compound  space group  system  method  mean nearest-neighbour distance [Å]  geometric slab thickness excluding atomic radii [Å]  closest atom–atom distance [Å]
CoPtGeSi(100) slab  Pmn2$_1$  7.0 Å thin film  GGA-PBEsol  2.301  5.453  2.208
InI  Cmcm  (001) surface, 4.7 Å film  r²SCAN  3.158  2.620  3.158
monoclinic Cr3Se4  C2/m  (110) surface, 7.0 Å film  GGA-PBE  2.462  5.882  2.422
CuBiOTe(100) slab  P4/nmm  4.1 Å thin film  GGA-PBE  2.289  2.484  2.123
beta-PtI$_2$(001) slab  -  13.6 Å thin film  GGA-PBEsol  2.598  13.44  2.581
RuPt$_4$(110) slab  I4/mmm  7.8 Å thin film  GGA-PBE  2.661  5.804  2.570
InSe  Pnnm  (001) surface, 12.4 Å film  GGA-PBEsol  2.659  16.96  2.657
Sn$_2$Sb$_2$Te$_5$(010) slab  Cm  12.4 Å thin film  GGA-PBEsol  2.900  10.20  2.823
wurtzite CdTe(11$\bar{2}$0) slab  -  9.2 Å thin film  GGA-PBEsol  2.760  7.299  2.742
CoNi$_3$B$_2$(110) slab  Fmm2  3.6 Å thin film  GGA-PBE  1.944  2.604  1.849
ordered Ga$_{0.5}$Al$_{0.5}$Sb(010) slab  Cm  5.6 Å thin film  GGA-PBE  2.866  3.554  2.807
WMoC(001) slab  P2$_1$2$_1$2  18.1 Å thin film  GGA-PBEsol  2.078  16.72  2.022